Simulation summary

Formula & Space group & System & observed & Theory & Remark & Result \\
\hline
MnWO4 (manganese tungstate) & Cmcm, No. 63 & neutral oxygen vacancy defect (3-fold site), 36-atom cell & - & HSEsol & not the ground state & calculated width of the largest electronic gap close to E_F 2.792 eV; calculated energy of the lowest unoccupied state relative to the highest occupied state 2.792 eV; net magnetic moment of the simulation cell (spin only) 30 μ_B; largest single-site spin moment (m_max) 4.402 μ_B \\
2H-niobium diselenide & - & substitutional nitrogen on the selenium site, 1 in 16 & - & r2SCAN+D3(BJ) & - & substitution energy 1.0 eV \\
ScPtNiGa & P63mc, No. 186 & (10-10) facet, 10.8 Å film & - & optPBE-vdW & - & calculated band-gap energy 0.0 eV \\
HfTiAl4 & F-43m, No. 216 & - & - & r²SCAN & - & DOS near E_F (about ±0.4 eV) 0.372 states/eV per atom \\
Sc2Ag3 & I4/mmm, No. 139 & neutral nitrogen at an interstitial site, 25-atom cell, Sc-rich & - & HSE & doubtful: it includes the strain energy of another functional's geometry & formation enthalpy -1.4 eV \\
Ge2As2Te5 & P-3m1, No. 164 & - & a = 4.084, c = 17.01 Å (trigonal) & r2SCAN+rVV10 & - & unit-cell edge length a 4.110 Å; cell parameter along the c axis 16.87 Å \\
NbNi3 & P63/mmc, No. 194 & (10-10) facet, 8.8 Å film & - & HSE & - & vacuum work function 4.5 eV \\
TaMo3 & C2/m, No. 12 & (100) facet, 4.7 Å film & - & GGA-PBEsol & - & surface energy per unit area 3.7 J/m² \\
SrHfP2 & R3m & Sb substituting for P (6-fold site), 1 in 14 & - & GGA-PBEsol & - & substitution energy 1.4 eV \\
CdMg4ZnTe6 & Cm, No. 8 & - & - & WC & doubtful: it includes the strain energy of another functional's geometry & enthalpy of mixing ΔH_mix from the Cm end members CdZn5Te6 and CdMg5Te6 12.57 meV atom⁻¹ \\
La5Si3O & Fmmm, No. 69 & substitutional sulfur on the oxygen site, 1 in 4 & - & r²SCAN & - & mean dopant-site bond length (CN = 4) 2.704 Å; relative change in mean atomic volume 1.309 % \\
ScSeS & C2/m & (001) surface, 15.1 Å film & - & HSE & - & ionization energy 5.6 eV \\